{"formula": "clean W(110)", "case": "reaction [C4H10O3P]H* + HfCp(NMe2)3 → [C4H10O3P]Hf(C5H5)(NMe2)2* + HNMe2 (HfCp(NMe2)3 = (cyclopentadienyl)tris(dimethylamido)hafnium) at a full inhibitor layer of butylphosphonic acid (bound by BuPO3H2 → PC4H10O3* + ½ H2; 5.4 per nm²), less one molecule per cell,, lateral cell area 1.48 nm², under 10 Pa of gas", "xc": "transition-state theory on r²SCAN+rVV10", "remark": "not checked against measurements; a higher saddle may lie on the way; a product has no bond to the surface, and might desorb; an unconfirmed saddle; the reference layer relaxed to a lower form; with estimated vibrations", "log10 of the reverse rate constant in s⁻¹ (250 °C)": 7.6}